Computed values

r2SCAN molecular dynamics run on N-modified Mo(100) (2.5 N nm⁻² added to the bare surface), recoil ejection of N from the surface, individual trajectory of nitrogen recoiling perpendicularly outward from the very top of the slab, initial kinetic energy 7.974 eV, 5 N–Mo bonds to the surface, 0 K, 0.79 nm² cell finished: maximum force opposing ejection of the N atom = 4.95 eV/Å, upward displacement of the N atom at maximum force = 1.15 Å, outgoing angle θ_out measured from the normal as the N gets clear of the surface = 0 degrees, E_kin,∥(N) on clearing the surface = 0.00 eV, Ek(slab) when the N gets clear of the surface = 0.21 eV, Δr_max of the slab atoms as the ejected N comes clear = 0.20 Å